We ran GGA-PBEsol on Mn2IrAu [P4/mmm] (remark: not the ground state) and found that its bulk modulus B is 132 GPa.